Simulation summary

Compound & Space group & Functional & Result \\
\hline
monoclinic CuSH & #4 & r2SCAN+rVV10 & mean Bader charge (Cu) 0.47 e; mean Bader charge (H) 0.02 e; mean Bader charge (S) -0.49 e \\
monoclinic SrMg$_{11}$Rh intermetallic & #12 & r2SCAN & mean Bader charge (Sr) 1.27 e; mean Bader charge (Rh) -6.51 e \\
FeAsP & P2/m & r2SCAN & mean Bader charge (Fe) 0.34 e; mean Bader charge (As) -0.09 e; mean Bader charge (P) -0.25 e \\
monoclinic KAuPTe$_3$ & #12 & r2SCAN+rVV10 & mean Bader charge (K) 0.83 e; mean Bader charge (Au) -0.28 e; mean Bader charge (P) -0.19 e; mean Bader charge (Te) -0.12 e \\
orthorhombic Ta$_3$Nb$_2$Al intermetallic & #65 & r2SCAN & mean Bader charge (Ta) -0.05 e; mean Bader charge (Nb) 0.09 e; mean Bader charge (Al) -0.02 e \\
tetragonal ScTi$_4$Rh$_5$ intermetallic & #123 & r2SCAN & mean Bader charge (Sc) 1.54 e; mean Bader charge (Ti) 1.46 e; mean Bader charge (Rh) -1.48 e \\
orthorhombic dysprosium iridium germanide (DyIrGe$_2$) & #71 & r2SCAN & mean Bader charge (Dy) 1.66 e; mean Bader charge (Ir) -1.38 e; mean Bader charge (Ge) -0.14 e \\
rhombohedral cesium palladium platinum oxide (Cs$_2$PdPt$_3$O$_6$) & #166 & r2SCAN & mean Bader charge (Cs) 0.85 e; mean Bader charge (Pd) 1.34 e; mean Bader charge (Pt) 0.83 e; mean Bader charge (O) -0.92 e \\
CaAu7Zn5 & Imm2 & r2SCAN & mean Bader charge (Ca) 1.47 e; mean Bader charge (Au) -0.54 e; mean Bader charge (Zn) 0.47 e \\
monoclinic indium aluminum arsenide (InAl$_2$As$_3$) & #9 & r2SCAN+rVV10 & mean Bader charge (In) 0.84 e; mean Bader charge (Al) 2.08 e; mean Bader charge (As) -1.67 e \\
hexagonal praseodymium zirconium nickel arsenide (Pr$_5$Zr$_3$Ni$_{16}$As$_{12}$) & #189 & r2SCAN & mean Bader charge (Pr) 1.56 e; mean Bader charge (Zr) 1.64 e; mean Bader charge (Ni) -0.16 e; mean Bader charge (As) -0.85 e \\
CsHgPuSe3 & Cmcm & r2SCAN+rVV10 & mean Bader charge (Cs) 0.81 e; mean Bader charge (Hg) 0.23 e; mean Bader charge (Pu) 1.73 e; mean Bader charge (Se) -0.92 e \\
monoclinic C$_{10}$H$_{13}$ClN$_2$O$_3$S & #4 & r2SCAN+rVV10 & mean Bader charge (C) 0.23 e; mean Bader charge (H) 0.12 e; mean Bader charge (O) -1.35 e; mean Bader charge (N) -1.39 e; mean Bader charge (S) 3.21 e; mean Bader charge (Cl) -0.24 e \\
orthorhombic Sc$_4$CuGa$_3$ intermetallic & #25 & r2SCAN & mean Bader charge (Sc) 1.45 e; mean Bader charge (Cu) -1.49 e; mean Bader charge (Ga) -1.44 e \\
monoclinic bismuth iron iodide (BiFe$_2$I$_8$) & #8 & r2SCAN+U+rVV10 & mean Bader charge (Bi) 1.18 e; mean Bader charge (Fe) 1.07 e; mean Bader charge (I) -0.42 e \\
orthorhombic Sr$_3$Ag$_2$Sn intermetallic & #65 & r2SCAN & mean Bader charge (Sr) 1.31 e; mean Bader charge (Ag) -1.16 e; mean Bader charge (Sn) -1.63 e \\
monoclinic hafnium niobium gallium carbide (Hf$_4$Nb$_2$Ga$_3$C$_3$) & #15 & r2SCAN & mean Bader charge (Hf) 1.67 e; mean Bader charge (Nb) 1.27 e; mean Bader charge (Ga) -0.97 e; mean Bader charge (C) -2.11 e \\
trigonal MgNi(OH)$_2$Cl$_2$ & #156 & r2SCAN+U+rVV10 & mean Bader charge (Mg) 1.75 e; mean Bader charge (Ni) 1.29 e; mean Bader charge (O) -1.36 e; mean Bader charge (H) 0.59 e; mean Bader charge (Cl) -0.75 e \\
Hf3Mn2In & P4/mmm & r2SCAN & mean Bader charge (Hf) 1.10 e; mean Bader charge (Mn) -1.22 e; mean Bader charge (In) -0.85 e \\
orthorhombic Zr$_6$Co$_2$Rh intermetallic & #71 & r2SCAN & mean Bader charge (Zr) 1.02 e; mean Bader charge (Co) -1.88 e; mean Bader charge (Rh) -2.37 e \\
LaNi5In & P63/mmc & r2SCAN & mean Bader charge (La) 1.40 e; mean Bader charge (Ni) -0.33 e; mean Bader charge (In) 0.23 e \\
LaPd2Au & P4/mmm & r2SCAN & mean Bader charge (La) 1.55 e; mean Bader charge (Pd) -0.43 e; mean Bader charge (Au) -0.70 e \\
monoclinic SrTi$_3$(BO$_3$)$_4$ & #5 & r2SCAN+U & mean Bader charge (Sr) 1.67 e; mean Bader charge (Ti) 2.24 e; mean Bader charge (B) 2.42 e; mean Bader charge (O) -1.51 e \\
orthorhombic HfRhCu intermetallic & #63 & r2SCAN & mean Bader charge (Hf) 1.67 e; mean Bader charge (Rh) -1.46 e; mean Bader charge (Cu) -0.21 e \\
monoclinic TlP$_3$O$_9$ & #9 & r2SCAN & mean Bader charge (Tl) 1.93 e; mean Bader charge (P) 3.89 e; mean Bader charge (O) -1.51 e \\
hexagonal copper germanide (Cu$_{10}$Ge$_3$) & #176 & r2SCAN & mean Bader charge (Cu) 0.02 e; mean Bader charge (Ge) -0.08 e \\
cubic ScPd$_6$Cu intermetallic & #225 & r2SCAN & mean Bader charge (Sc) 1.66 e; mean Bader charge (Pd) -0.33 e; mean Bader charge (Cu) 0.32 e \\
YbAuGaAl2 & I4mm, #107 & r2SCAN & mean Bader charge (Yb) 1.46 e; mean Bader charge (Au) -2.65 e; mean Bader charge (Ga) -1.70 e; mean Bader charge (Al) 1.44 e \\
tetragonal radium nickel fluoride (Ra$_2$NiF$_6$) & #139 & r2SCAN+U & mean Bader charge (Ra) 1.76 e; mean Bader charge (Ni) 1.47 e; mean Bader charge (F) -0.83 e \\
hexagonal YNi$_2$Cu$_3$ intermetallic & #191 & r2SCAN & mean Bader charge (Y) 1.72 e; mean Bader charge (Ni) -0.43 e; mean Bader charge (Cu) -0.29 e \\
monoclinic CdIn$_2$Cl$_2$F$_2$ & #12 & r2SCAN+rVV10 & mean Bader charge (Cd) 1.28 e; mean Bader charge (In) 0.86 e; mean Bader charge (Cl) -0.68 e; mean Bader charge (F) -0.82 e \\
trigonal Sr$_2$RhGa$_6$ intermetallic & #164 & r2SCAN & mean Bader charge (Sr) 1.31 e; mean Bader charge (Rh) -0.99 e; mean Bader charge (Ga) -0.27 e \\